DFT results

Au2SbAsTe2 (P1) | Boltzmann equation in r2SCAN+rVV10 | off-diagonal share of the lattice thermal conductivity at room temperature from r2SCAN Boltzmann transport: 1.00 % | average phonon broadening relative to mode frequency at room temperature from the BTE with the r2SCAN functional: 1.10 %
CsCdAlP2 (Cccm, orthorhombic) | r2SCANh | calculated band-gap energy: 1.8 eV
CsAlO2 (Cmce, orthorhombic) | r2SCAN meta-GGA | mass density: 4.29 g/cm3 | formation energy ΔE_cp relative to the most competing phases: 34 meV atom⁻¹ | cohesive energy of the solid: 5.23 eV atom⁻¹
MnPdPt2O6 (P2/m, monoclinic) | r2SCAN+U | ΔH_f: -1.0 eV atom⁻¹
(110) half-Heusler NbCoSn surface, non-spin-polarized | r2SCAN meta-GGA | surface energy per unit area: 2.3 J/m^2
InO (I4/mmm, tetragonal), temperature: 300 | HSE06 hybrid DFT | phonon thermal conductivity along c at room temperature from Boltzmann transport calculations with the HSE06 hybrid functional: 20.24 W/m·K
Zr2Mo3Al (P63/mmc, hexagonal) | r2SCAN meta-GGA | mass density: 7.69 g/cm3 | formation energy ΔE_cp relative to the most competing phases: -10 meV atom⁻¹ | cohesive energy of the solid: 5.58 eV atom⁻¹ | DOS(E_F): 0.79 per eV per atom
NaZn9Ga2 (I41/amd, tetragonal) | anisotropic Eliashberg theory in r2SCAN | anisotropic Migdal–Eliashberg critical temperature T_c calculated with r²SCAN: 0.7 K
SrPrIO6 (P-31c) | r2SCAN0 (remark: 4f moments left out) | magnetization M: 0.0 μB per atom
wurtzite BAs, temperature: 300 | r2SCAN+rVV10 | lattice thermal conductivity κ_L in the c direction at room temperature from the phonon BTE with the r2SCAN functional: 873.74 W/m·K | isotope effect P = κ_pure/κ_nat − 1 on the lattice thermal conductivity at room temperature in vdW-corrected r2SCAN: 15.1 %; vs observed: BAs (F-43m): thermal conductivity = 1000 W/(m K)
(OF2)(SF6) (Cc) | BSE on r2SCAN | X-ray linear dichroism (XLD) at the oxygen K edge: 21.49 Mb | redshift of the first oxygen K-edge peak from the conduction band onset by the Bethe-Salpeter equation: 9.3 eV
La2AgSn3 (P3m1, trigonal) | r2SCAN meta-GGA | average volume per atom: 29 Å3/atom
LiZnGe (F-43m) | DFT (PBEsol) | mass density: 4.83 g/cm3 | DOS(E_F): 0.34 per eV per atom
RhGeTe (Pbca, orthorhombic) | AMSET without the carriers' screening of phonons (r2SCAN's bands fitted to HSE06's, with spin-orbit coupling) | fraction of electron scattering due to polar phonons in the pure crystal at 600 K: 96 % | AMSET n-type PF_best/PF_worst at 600 K and the optimal doping for the best axis: 4.5 | n-type PF_max at 600 K (AMSET, best axis): 31.5 μW/(cm K²) | electrical conductivity at an electron concentration of 10¹⁹ cm⁻³ and 600 K (AMSET): 123 S/cm | μ_e (n = 10¹⁹ cm⁻³, 600 K, AMSET): 77 cm² V⁻¹ s⁻¹
PbPt4Rh3O8 (R-3m, rhombohedral) | r2SCAN meta-GGA | bulk resistivity at room temperature: 67 uOhm cm
SiB2O5 (P212121, orthorhombic) | r2SCAN meta-GGA | ΔH_f: -2.6 eV atom⁻¹